compound	space group	functional	remark	magnetic moment per atom [μB per atom]
Lu16Pt7Ge8	Pm	r2SCAN	the magnetic order is undecided	0.03
sodium scandium hafnium nitride NaSc3Hf2N6	P-3m1	r2SCAN	-	0.00
vanadium oxide V2O5	Cm	r²SCAN+U+rVV10	-	0.00
Ni2Pd4GaSi5	P21	r2SCAN	-	0.00
lead tantalum sulfide PbTa2S4	Pmc21	r2SCAN	-	0.00
beryllium gallium aluminum oxide BeGaAlO4	Imma	r2SCAN	-	0.00
Cs4Na3CaSbTe3	P4/nmm	r²SCAN+rVV10	-	0.00
barium hafnium oxide Ba3Hf2O7	I4/mmm	r²SCAN+rVV10	-	0.00
thallium titanium tantalum sulfide TlTi2TaS6	P-31m	r2SCAN	-	0.00
YThSi2	Pmma	r2SCAN	-	0.00
Mg2ZnB30C6N24	P-3	r2SCAN	-	0.00
AlV2O6F·2H2O	C2/m	r²SCAN+rVV10	-	0.00
Cu14Ni2Te15	Pm	PBEsol	-	0.00
CuAsO4	Cmmm	r²SCAN+U+rVV10	-	0.00
Sb2SBr4	P1	r²SCAN+rVV10	-	0.00
scandium zirconium carbide Sc4ZrC4	I4/m	r2SCAN	the magnetic order is undecided	0.09
WReAl2B2	Amm2	r2SCAN	-	0.00
praseodymium palladium tin oxide Pr2PdSnO7	Imma	PBEsol	4f moments left out	0.00
TaMoO5	C2/c	r²SCAN+U	the magnetic order is undecided	0.14
KZnSiO2(BO3)	P212121	r2SCAN	-	0.00
Hf-Zn compound HfZn	R-3m	r2SCAN	-	0.00
bismuth indium molybdenum oxide BiIn15Mo8O48	Cmm2	HSE06	-	0.00
Nb3AsS3	P63/m	r2SCAN	-	0.00
LiB6C	Immm	r2SCAN	-	0.00